First-principles data

[DFT-PBEsol] rutile TiO2 with 2 Al for Ti and 1 O vacancy in 16 formula units, lowest arrangement found, (001) film at -2% biaxial strain, space group Cm, the ideal rutile cell's axes a ≤ b, single domain at 0 K and fixed strain (remark: the same calculation in r2SCAN+rVV10 missed its lab check; the rutile cell can't hold a distortion that may lower it; functionals disagree on whether it's polar; seems to include a switch that may be irreversible; the cell is polar, so this may be a frozen ferroelectric's response; r2SCAN+rVV10 missed a lab check of how strain shifts anatase's soft mode; undoped rutile TiO2 comes out much too soft): field-induced polarization perpendicular to the film at 1 MV/cm, for the softer field polarity = 24.89 μC cm⁻², energy-storage density W at 1 MV/cm normal to the film in the softer sense = 6.34 J/cm³
[DFT-PBEsol] rutile TiO2 with 2 Al_Ti and 1 V_O per 8-f.u. cell, min-energy config. found, (100) film, +2% biaxial strain, SG P1, ideal rutile axes, monodomain, 0 K, const. strain (remark: the same calculation in r2SCAN+rVV10 missed its lab check; the cell is polar, so this may be a frozen ferroelectric's response; r2SCAN+rVV10 missed a lab check of how strain shifts anatase's soft mode; undoped rutile TiO2 comes out much too soft): field-induced polarization perpendicular to the film at 1 MV/cm, for the softer field polarity = 2.47 μC cm⁻², energy-storage density W at 1 MV/cm normal to the film in the softer sense = 1.24 J/cm³
[DFT-PBEsol] perovskite-type SrTiO3 in which lanthanum replaces 1 of the strontium atoms and aluminum replaces 1 of the titanium atoms in 4 formula units, lowest-energy configuration found, (001) film under -3% biaxial strain, space group P2, pseudocubic axes with a ≤ b, single domain, constant strain, 0 K (remark: the same calculation in r2SCAN+rVV10 missed its lab check; for one orientation of the dopants; r2SCAN+rVV10 missed a lab check of how strain shifts anatase's soft mode; omits the quantum motion that keeps real SrTiO3 non-polar): field-induced polarization perpendicular to the film at 1 MV/cm, for the softer field polarity = 9.65 μC cm⁻², energy-storage density W at 1 MV/cm normal to the film in the softer sense = 4.28 J/cm³
[r2SCAN+rVV10 with PBEsol's Born charges and ε∞] perovskite modification of BaTiO3, (001) thin film, -2% in-plane biaxial strain, P4mm, pseudocubic setting with a ≤ b, single domain, clamped cell, 0 K (remark: this method missed its lab check; the cell is polar, so this may be a frozen ferroelectric's response; r2SCAN+rVV10 missed a lab check of how strain shifts anatase's soft mode): field-induced polarization perpendicular to the film at 1 MV/cm, for the softer field polarity = 1.82 μC cm⁻², energy-storage density W at 1 MV/cm normal to the film in the softer sense = 0.91 J/cm³
[r2SCAN+rVV10 with PBEsol's Born charges and ε∞] rutile TiO2 with 2 Al_Ti and 1 V_O per 8-f.u. cell, lowest arrangement found, (101) film strained 50% of the way to the lattice of MoO2, space group P1, the ideal rutile cell's axes, single domain at 0 K and fixed strain (remark: this method missed its lab check; the cell is polar, so this may be a frozen ferroelectric's response; r2SCAN+rVV10 missed a lab check of how strain shifts anatase's soft mode; undoped rutile TiO2 comes out much too soft): field-induced polarization perpendicular to the film at 1 MV/cm, for the softer field polarity = 5.46 μC cm⁻², energy-storage density W at 1 MV/cm normal to the film in the softer sense = 2.72 J/cm³
[r2SCAN+rVV10 with PBEsol's Born charges and ε∞] Be-substituted rocksalt MgO (2 Be_Mg per 16-f.u. cell), one quasi-random cell, (001) film at +1% biaxial strain, space group P1, pseudocubic axes a ≤ b, single domain at 0 K and fixed strain (remark: not checked against measurements; r2SCAN+rVV10 missed a lab check of how strain shifts anatase's soft mode; r2SCAN+rVV10 misses the rise in permittivity seen in real (Be,Mg)O films): field-induced polarization perpendicular to the film at 1 MV/cm, for the softer field polarity = 0.69 μC cm⁻², energy-storage density W at 1 MV/cm normal to the film in the softer sense = 0.35 J/cm³
[DFT (LDA)] rutile TiO2 with 2 Al for Ti and 1 O vacancy in 16 formula units, lowest arrangement found, (101) film clamped to the lattice of RuO2, space group P1, the ideal rutile cell's axes, single domain at 0 K and fixed strain (remark: the same calculation in r2SCAN+rVV10 missed its lab check; the rutile cell can't hold a distortion that may lower it; for one orientation of the dopants; the cell is polar, so this may be a frozen ferroelectric's response; r2SCAN+rVV10 missed a lab check of how strain shifts anatase's soft mode; undoped rutile TiO2 comes out much too soft): field-induced polarization perpendicular to the film at 1 MV/cm, for the softer field polarity = 14.53 μC cm⁻², energy-storage density W at 1 MV/cm normal to the film in the softer sense = 6.27 J/cm³
[DFT-PBEsol] perovskite SrTiO3, (111) film at +1% biaxial strain, space group P1, pseudocubic axes a ≤ b ≤ c, single domain at 0 K and fixed strain (remark: the same calculation in r2SCAN+rVV10 missed its lab check; functionals disagree on how polar it is; seems to include a switch that may be irreversible; the cell is polar, so this may be a frozen ferroelectric's response; r2SCAN+rVV10 missed a lab check of how strain shifts anatase's soft mode; omits the quantum motion that keeps real SrTiO3 non-polar): field-induced polarization perpendicular to the film at 1 MV/cm, for the softer field polarity = 39.76 μC cm⁻², energy-storage density W at 1 MV/cm normal to the film in the softer sense = 4.99 J/cm³